DFT results

* monoclinic Hf$_{3}$Ti$_{2}$Bi$_{4}$ (C2/m): DFT (r2SCAN) DOS at the Fermi level (SOC included) 0.61 per eV per atom
* monoclinic Ba$_{2}$(PO$_{4}$)I (P2$_{1}$/c): DFT (r2SCAN) Ba 5p orbital occupancy per atom 5.9, barycentre of the filled part of the Ba 5p band referenced to the valence band edge E$_{v}$ -10.56 eV, P 3p orbital occupancy per atom 1.0, barycentre of the filled part of the P 3p band referenced to the valence band edge E$_{v}$ -4.63 eV, O 2p orbital occupancy per atom 5.2, barycentre of the filled part of the O 2p band referenced to the valence band edge E$_{v}$ -2.35 eV
* cubic Ta$_{4}$Rh$_{2}$N (Fd$\bar{3}$m): DFT (r2SCAN) formation energy from the elements -0.7 eV atom⁻¹
* monoclinic SrCrThN$_{4}$ (P2$_{1}$/m): DFT (r2SCAN) electron effective mass 1.80 m0
* RuNbO4 (I41md): DFT (r2SCAN) Pugh's ratio B/G 2.49, speed of sound (longitudinal) 7.74 km/s, transverse acoustic velocity 3.96 km/s, average acoustic velocity 4.43 km/s, Debye temperature T$_{D}$ 590 K, κ$_{L}$,min 1.7 W/mK
* trigonal NaLiWCl$_{6}$ (P$\bar{3}$1c): r²SCAN+U ⟨μ$_{spin}$(W)⟩ including induced moments 2 Bohr magnetons
* tetragonal KNa$_{2}$MnS$_{4}$ (I$\bar{4}$2m): r²SCAN+rVV10 largest sphere-integrated spin magnetisation 1.89 Bohr magnetons
* orthorhombic Cs$_{2}$BeSe$_{2}$ (Cmmm): r²SCAN+rVV10 magnitude of C$_{Q}$(Be) 1.65 MHz, highest ν$_{NQR}$(Be) 0.827 MHz, EFG V$_{zz}$ (Se) 4.69 ×10²¹ V/m², EFG asymmetry parameter η at the Se site 0.38
* Mg4AlSn (P4/mmm): DFT (r2SCAN) magnitude of C$_{Q}$(Al) 3.51 MHz, highest ν$_{NQR}$(Al) 1.05 MHz, EFG V$_{zz}$ (Sn) 2.05 ×10²¹ V/m², EFG asymmetry parameter η at the Sn site 0.00
* tetragonal Cs$_{2}$RbCu$_{2}$F$_{7}$ (I4/mmm): r²SCAN+U cell volume per atom 17 Å³/atom
* Y2MgNi (P4/mmm): DFT (r2SCAN) cell volume per atom 23 Å³/atom
* rhombohedral Bi$_{2}$AsSe (R$\bar{3}$m): r²SCAN+rVV10 ε″ (interband, 3 eV) 7.2, ε″ (interband, 5 eV) 1.6
* tetragonal Hf$_{2}$CuIn (I4/mmm): DFT (r2SCAN) ε$_{1}$ at 633 nm 1.6, optical dielectric constant (imaginary part, 633 nm) 19
* RbNa7Co2O6 (C2/m): hybrid DFT (HSE06) calculated smallest valence-to-conduction band separation at the same k-point 2.66 eV
* Ag6Zn7 (R-3m): DFT (r2SCAN) reflectance at 450 nm 70 %, reflectance at 550 nm 69 %, reflectance at 633 nm 71 %, reflectance at 650 nm 71 %
* triclinic C$_{11}$H$_{19}$N$_{3}$O$_{3}$ (P1): r²SCAN+rVV10 electron effective mass 5.20 m0
* monoclinic Ba$_{2}$AuGe (P2$_{1}$/m): DFT (r2SCAN) formation energy from the elements -0.7 eV atom⁻¹
* stannite-type Cu$_{2}$CdGeTe$_{4}$: DFT (r2SCAN) bandgap (r2SCAN, SOC not included) 0.17 eV
* trigonal Ti$_{3}$NbC$_{2}$P$_{2}$ (P3m1): DFT (r2SCAN) formation energy from the elements -1.1 eV atom⁻¹
* ScNi7 (P-6m2): DFT (r2SCAN) EFG V$_{zz}$ (Sc) -0.83 ×10²¹ V/m², EFG asymmetry parameter η at the Sc site 0.00, magnitude of C$_{Q}$(Sc) 4.40 MHz, highest ν$_{NQR}$(Sc) 0.942 MHz
* monoclinic Sr$_{2}$Au$_{2}$Bi$_{3}$ (C2/m): r²SCAN+rVV10 ε″ (interband, 0.5 eV) 63, ε″ (interband, 0.75 eV) 45, ε″ (interband, 1 eV) 31, ε″ (interband, 1.25 eV) 27, ε″ (interband, 1.5 eV) 25, ε″ (interband, 2 eV) 17
* monoclinic Sr$_{3}$Pb$_{3}$Cu$_{3}$O$_{8}$Cl (Pm): r²SCAN+rVV10 DOS at the Fermi level (SOC included) 0.06 per eV per atom
* Mn5Cr3O16 (Cm): r²SCAN+U average QTAIM atomic volume of Mn 6.8 Å^3, average QTAIM atomic volume of Cr 6.9 Å^3, average QTAIM atomic volume of O 11.9 Å^3
* Nb5Rh6Au (Immm): DFT (r2SCAN) average QTAIM atomic volume of Nb 13.3 Å^3, average QTAIM atomic volume of Rh 17.1 Å^3, average QTAIM atomic volume of Au 17.8 Å^3
* CaZn(TeO3)2 (C2/c): r²SCAN+rVV10 shifted to the HSE06 gap n$_{b}$(589 nm) 1.89, refractive index at 589 nm for light polarized at 27° to a 1.89, index of refraction at 589 nm for light polarized 35° from the c-axis 1.96
* K2PbNb2O7 (I4/mmm): hybrid DFT (HSE06) calculated VBM–CBM gap 2.7 eV
* tetragonal RaAg$_{6}$Se$_{4}$ (I4/mmm): DFT (r2SCAN) CIE 1976 lightness 62, a* coordinate in CIELAB color space -1, b* (CIELAB color) 4, chroma C* 5
* orthorhombic Zr$_{2}$Cu$_{3}$Zn$_{9}$ (Cmcm): DFT (r2SCAN) Fermi-level DOS projected onto Zr 4d orbitals (per eV per Zr atom) 1.54, Fermi-level DOS projected onto Cu 3d orbitals (per eV per Cu atom) 0.091, Fermi-level DOS projected onto Zn 3d orbitals (per eV per Zn atom) 0.014
* monoclinic Hf$_{2}$TiPd$_{4}$As$_{4}$ (Pm): DFT (r2SCAN) free-carrier plasma frequency 0.96 eV, Fermi velocity v$_{F}$ (rms) 2.28 ×10⁵ m/s, ρλ 135 ×10⁻¹⁶ Ω m², ħω_p,min 0.73 eV, plasma frequency along the direction where it is highest 1.07 eV, ρ$_{0λ}$ along the best axis 95.5 ×10⁻¹⁶ Ω m²
* tetragonal Ca$_{4}$Sn$_{2}$F (I4/mmm): DFT (r2SCAN) calculated VBM–CBM gap 0.0 eV
* orthorhombic SiS$_{2}$ (silicon(IV) sulfide) (I2$_{1}$2$_{1}$2$_{1}$): r²SCAN shifted to the HSE06 gap n(0) 2.28, electronic part of the relative permittivity (ε$_{el}$) 5.20, n at 589 nm 2.37, double refraction at long wavelengths 0.069, 589 nm birefringence 0.079, Abbe number V$_{d}$ 21
* Ca2GaAl7 (P4mm): DFT (r2SCAN) free-carrier plasma frequency 4.31 eV, Fermi velocity v$_{F}$ (rms) 7.26 ×10⁵ m/s, ρλ 21.0 ×10⁻¹⁶ Ω m², ħω_p,min 2.72 eV, plasma frequency along the direction where it is highest 4.91 eV, ρ$_{0λ}$ along the best axis 16.8 ×10⁻¹⁶ Ω m²